Computed values

crystal; symmetry; system; lab value; functional; remark; CBM depth below vacuum [eV]
ZrGeO₄(010) slab; #65; film 10.0 angstroms in thickness; -; PBEsol; -; 6.2
InGaS2; R3m; sheet, 3 layers; -; r2SCAN+D3(BJ); doubtful; 5.1
BN; Fmm2; sheet, 1 layer; BN (cubic, F-43m): electron affinity -0.3 eV; LDA; -; 1.5
ordered Si₀.₅Ge₀.₅(001) slab; #62; H-terminated 6.8 Å slab; -; PBE; -; 3.6
CrMn₂O₆; #64; two-dimensional crystal, 1 layer thick; -; LDA+U; -; 7.7
CdZn₂SSe₂(010) slab; #8; film 6.1 angstroms in thickness; -; PBE; -; 3.9
Mg₂CdO₃(110) slab; #139; film 6.7 angstroms in thickness; -; PBE0@PBE; -; 2.5
Sc2InGaO6; P-3m1; (10-10) surface, 8.7 Å film; -; PBEsol; -; 3.9
CuPt-ordered InGaP2; R3m; (11-20) surface, 10.0 Å film; -; rSCAN; -; 4.2
AlBN₂(112̄0) slab; #156; film 7.1 angstroms in thickness; -; PBEsol; -; 2.6
In₅Sb₄Bi(112̄0) slab; #160; film 9.3 angstroms in thickness; -; PBE+D3; -; 3.5
CaAl₂Si₂(112̄0) slab; #164; film 8.3 angstroms in thickness; -; PBEsol; -; 3.6